DFT results

crystal  case  method  remark  binding energy of the Ti 2p3/2 photoemission line (zero at the Fermi level, calibrated using one measured line) [eV]
pristine TiN(100)  surface Ti atom (bonded to H and 5 N; 0.1 Å below the adsorbate-free surface's top heavy atom; one of 2 alike) beside intact adsorbed SiH3(NiPr2), θ = 0.86 nm⁻²  r²SCAN ΔSCF on r²SCAN+rVV10 geometries  its lab check passed, but had no case like this; its calibration, in a metal, may not carry over  454.79